Q: What does r2SCAN with HSE06 band edges give for Ni3B on Cd2SeTe(001) (remark: this method failed its lab check)?
A: The electron barrier is 0.38 eV and the hole barrier is 0.71 eV.

Task: estimate the r2SCAN+rVV10 with HSE06 band edges result for P2_13 CoSi (110) deposited on Fd-3m C (110) (remark: this method failed a lab check: a barrier's change between two metals on one substrate).
Answer: electron barrier 4.28 eV and hole barrier 1.03 eV